Computed values

| Compound | Space group | Case | Functional | Remark | Result |
|---|---|---|---|---|---|
| tetragonal BaTiO3 | P4mm | substitutional nickel on the titanium site (Ni_Ti) | the study of a defect (r2SCAN, against HSE06's band edges) | - | E_f(defect) at EF = (EV + EC)/2 for the most favorable chemical potentials 0.09 eV; defect formation energy at mid-gap on the lowest-energy site under the most favorable growth conditions 0.09 eV |
| orthorhombic perovskite BiInO3 | Pna21 | - | DFT-HSE06 | with spin-orbit coupling | decomposition energy ΔEd (compound minus competing phases) 53 meV atom⁻¹ |